First-principles data

According to B3LYP-D4/C-PCM, TS1 of Si(OSiH<sub>3</sub>)F<sub>2</sub>-OSiH<sub>3</sub> + H2O (Si–O scission, NH<sub>3</sub>-assisted, aqueous, SiO<sub>2</sub> cluster model) (3 further explicit waters, etchant at 1 mol/L, associative path; at this point: Si-O forms and H transfer) has an internuclear distance of the scissile Si–O bond to the leaving group of 1.608 Å, an unsigned wavenumber of the imaginary mode of 171 cm^-1, a d(Si–O) of the forming bond of 2.315 Å and an angle between the forming bond and the leaving-group bond of 83 deg. According to rev-vdW-DF2, CH<sub>3</sub>CH<sub>2</sub>CH<sub>2</sub>C(a) → CH<sub>3</sub>CH<sub>2</sub>CHC(a) + H(a) on the W(110) facet has a length of the breaking C-H bond in the transition state of 1.56 Å, a ν‡ (magnitude of the imaginary frequency, fixed slab) of 891 cm^-1, a Bader charge on the adsorbate in the transition state (net) of -1.10 e and an E<sub>ZPE</sub>(TS) − E<sub>ZPE</sub>(IS) of -0.14 eV. At the scalar-relativistic MP2 level, a free pair of neutral phosphorus and cobalt atoms (lowest-energy electronic solution found, head-on encounter, energy as E<sub>CM</sub>) (remark: not checked against measurements) shows an internuclear separation at closest approach for E = 30 eV of 1.099 Å, an internuclear separation at closest approach for E = 100 eV of 0.874 Å, an internuclear separation at closest approach for E = 300 eV of 0.680 Å, an internuclear separation at closest approach for E = 1000 eV of 0.4627 Å and an internuclear separation at closest approach for E = 3000 eV of 0.308 Å. According to r2SCAN with a full core hole, an O atom (neighbours Ga at 1.84 Å (which has 5 O), Zn at 2.05 Å (6 O), In at 2.09 Å (5 O)) in amorphous InGaZnO<sub>4</sub> (defect-free quenched configuration #2, spectral broadening 1 eV, measured ZnO peak used as the energy calibration standard) (remark: not checked against measurements; a learned potential made the glass) has an O K-edge absorption intensity at the top of peak 1 of 3 (as a cross section) of 1.09 Mb, a cross section at the 2nd of 3 maxima in the O K-edge NEXAFS of 0.60 Mb and a σ<sub>peak</sub> (O K-edge XAS, peak 3 of 3) of 0.48 Mb.